Task: estimate the r2SCAN+rVV10 result for the reaction O-H* + (O)2AlCl* → (O)3Al* + HCl (later ligand exchange; following O-H* + AlCl3 → O-AlCl2* + HCl and then O-H* + O-AlCl2* → (O)2AlCl* + HCl; the grafted Al is bonded to two O and one OH of the surface) on hydroxylated α-Al2O3(0001), with 15.3 bridging OH per nm² (1.37 nm² cell) (remark: the saddle covers only part of the step).
Answer: zero-point correction to the activation barrier -0.08 eV

Q: What does r2SCAN+rVV10 give for the reaction SiHCl3(g) → SiHCl2* + Cl* (dissociative adsorption) at the two atoms of one dimer (bare Si and bare Si) on Si₀.₇₅Ge₀.₂₅(001)-(2×1) with H background coverage around the reaction site (2.41 nm² cell) (remark: one random arrangement of the alloy)?
A: The zero-point correction to the activation barrier (from the adsorbed state) is -0.01 eV, the zero-point correction to the transition-state energy (relative to the separated reactants) is 0.00 eV, the zero-point correction to the adsorption energy before reaction is 0.01 eV and the zero-point correction to the reaction energy (from the separated reactants to the product) is 0.03 eV.

Q: What does r2SCAN+rVV10 give for the reaction O-Ta(NMe2)4* + H2O → O-Ta(NMe2)3(OH)* + HNMe2 (co-reactant's ligand exchange; following O-H* + Ta(NMe2)5 → O-Ta(NMe2)4* + HNMe2; the grafted Ta is bonded to one O of the surface) on α-cristobalite SiO₂(101) surface with a single-silanol density of 4.9 nm⁻² (1.63 nm² cell)?
A: The zero-point correction to the activation barrier (from the adsorbed state) is -0.10 eV, the zero-point correction to the transition-state energy (relative to the separated reactants) is 0.02 eV, the zero-point correction to the adsorption energy before reaction is 0.12 eV and the zero-point correction to the reaction energy (from the separated reactants to the separated products) is 0.06 eV.

Task: estimate the r2SCAN+rVV10 result for the reaction Cl* + H* → HCl(g) (recombinative desorption) at neighbouring atoms of two dimers in one row (Si-Cl and Si-H) on Si₀.₅Ge₀.₅(001)-(2×1) with H background coverage around the reaction site (2.46 nm² cell) (remark: one random arrangement of the alloy).
Answer: zero-point correction to the activation barrier -0.08 eV and zero-point correction to the reaction energy (to the separated products) -0.08 eV

Task: estimate the r2SCAN+rVV10 result for the reaction SiHCl3(g) → SiHCl2* + Cl* (dissociative adsorption) at two neighbouring atoms of a step's edge (bare Si and bare Si) on otherwise H-covered Si(001)-(2×1) with SB steps (nonrebonded) (4.73 nm² cell).
Answer: zero-point correction to the activation barrier (from the adsorbed state) -0.02 eV, zero-point correction to the transition-state energy (relative to the separated reactants) -0.01 eV, zero-point correction to the adsorption energy before reaction 0.01 eV and zero-point correction to the reaction energy (from the separated reactants to the product) 0.03 eV

Task: estimate the r2SCAN+rVV10 result for the reaction O-H* + ZnMe2 → O-ZnMe* + CH4 (first ligand exchange) on hydroxylated β-Ga2O3(010), with 5.8 terminal OH and 5.8 bridging OH per nm² (1.37 nm² cell).
Answer: zero-point correction to the activation barrier (from the adsorbed state) -0.13 eV, zero-point correction to the transition-state energy (relative to the separated reactants) -0.09 eV, zero-point correction to the adsorption energy before reaction 0.03 eV and zero-point correction to the reaction energy (from the separated reactants to the separated products) -0.01 eV

Q: What does r2SCAN+rVV10 give for the reaction NH3(g) → NH2* + H* (dissociative adsorption; NH2 goes to the Al atom and H to the N atom) at two bonded surface atoms (bare Al and bare N) on clean GaN(10-10) (1.32 nm² cell)?
A: The zero-point correction to the activation barrier (from the adsorbed state) is -0.15 eV, the zero-point correction to the transition-state energy (relative to the separated reactants) is -0.03 eV and the zero-point correction to the adsorption energy before reaction is 0.12 eV.

Q: What does r2SCAN+rVV10 give for the etch step (*N)SiF3 + HF(g) + NH3(g) → *NH + NH3(g) + SiF4(g) (HF breaking the last Si-N back bond, with NH3 as the proton's relay; once the site has reacted with 2 HF; the site also has a dative bond) on beta-Si₃N₄ (0001) surface bearing 6.0 NH₂ and 6.0 NH per nm² (1.50 nm² cell) (remark: the reference surface relaxed to a lower form)?
A: The zero-point correction to the activation barrier (from the adsorbed state) is -0.02 eV, the zero-point correction to the transition-state energy (relative to the separated reactants) is 0.14 eV, the zero-point correction to the co-adsorption energy of both molecules before reaction is 0.16 eV and the zero-point correction to the reaction energy (from the separated reactants to the separated products) is 0.09 eV.

Task: estimate the r2SCAN+rVV10 result for the reaction Sb (second layer) + Si (top layer) → Sb (top layer) + Si (second layer) (direct exchange between the top two layers; the two bonded atoms swap places directly, with no adatom or vacancy to help) on clean Si(001)-2×1 with +3.0% in-plane biaxial strain (2.51 nm² cell) (remark: a bare dimer is flat rather than buckled in some state; its electronic state is in doubt; on this stretched face a flat dimer may be lower).
Answer: zero-point correction to the activation barrier -0.01 eV and zero-point correction to the reaction energy 0.02 eV

Task: estimate the r2SCAN+rVV10 result for the reaction NH3(g) → NH2* + H* (dissociative adsorption) at the two atoms of one dimer (bare Ge and bare Ge) on clean Ge(001)-(2×1) (2.56 nm² cell).
Answer: zero-point correction to the activation barrier (from the adsorbed state) -0.20 eV, zero-point correction to the transition-state energy (relative to the separated reactants) -0.08 eV, zero-point correction to the adsorption energy before reaction 0.12 eV and zero-point correction to the reaction energy (from the separated reactants to the product) -0.04 eV

Q: What does r2SCAN+rVV10 give for the reaction Al (second layer) + Si (top layer) → Al (top layer) + Si (second layer) (direct exchange between the top two layers; the two bonded atoms swap places directly, with no adatom or vacancy to help) on clean Si(001)-2×1 with +3.0% in-plane biaxial strain (2.51 nm² cell) (remark: a bare dimer is flat rather than buckled in some state; its electronic state is in doubt; on this stretched face a flat dimer may be lower)?
A: The zero-point correction to the activation barrier (from an intermediate) is -0.04 eV.

Task: estimate the r2SCAN+rVV10 result for the ligand transfer F* + Hhfac → hfac* + HF, which hands hfac to a top In atom (originally bonded to 6 F) on (011̄2)-oriented InF₃ surface (1.17 nm² cell).
Answer: zero-point correction to the activation barrier (from the adsorbed state) -0.03 eV, zero-point correction to the transition-state energy (relative to the separated reactants) -0.06 eV and zero-point correction to the adsorption energy before reaction -0.03 eV